Computed values

Formula; Case; Method; Adiabatic ionisation potential (AIP) [eV]
gaseous SiOF; name: fluorooxosilicon; B2GP-PLYP-D3(BJ)//ωB97X-D3(BJ); 10.02